First-principles data

formula & case & theory & remark & result \\
\hline
C_Ni defect 1.4 Å beneath the Al-terminated (100) surface of NiAl & carbon relaxes away from the ideal site & rev-vdW-DF2 & this method missed its lab check on pure metals; the clean slab may be magnetic & substitution energy with C referenced to gas-phase CH4 minus 2 H2 and Ni to ferromagnetic bulk Ni 1.99 eV \\
B + Xe system (two neutral atoms in free space) & state: lowest found, energy reference: free atoms & scalar-relativistic CCSD(T) & not checked against measurements; less sure, as one determinant describes the pair poorly & energy relative to the separated atoms at R = 0.2 Å 5207.4 eV; energy relative to the separated atoms at R = 0.7 Å 225.1 eV \\